DFT results

SnSiO4 (space group Cmmm), -3% (001) biaxial strain | HSE06 | calculated VBM–CBM gap 4.67 eV
LiNbO2 (space group R3m) | PBEsol+DMFT | calculated VBM–CBM gap 1.85 eV
InMgF3 (indium magnesium fluoride) (space group Pm-3m) | PBEsol | calculated VBM–CBM gap 2.72 eV
BeCdSe2 (beryllium cadmium selenide) (space group Cm), P = 1 GPa | DD-PBE0 | calculated VBM–CBM gap 2.59 eV
Bi2WO6 (space group Aea2) | GW (G₀W₀@HSE06) | calculated VBM–CBM gap 3.75 eV
SrB2C2 (space group I4/mcm), same cell size and shape as CaB2C2 | r2SCANh | calculated VBM–CBM gap 0.76 eV
Zr4CN3 (space group Cmmm) | vdW-DF3-opt1 | calculated VBM–CBM gap 0.00 eV
FeSi2 (space group P42/mnm), on the lattice of FeGe2 | AM05+SOC (remark: doubtful: the gap is so narrow that the bands may be crossed or inverted) | calculated VBM–CBM gap 0.10 eV; vs observed: unstrained FeSi2 (β, Cmce): band gap 0.85 eV (direct)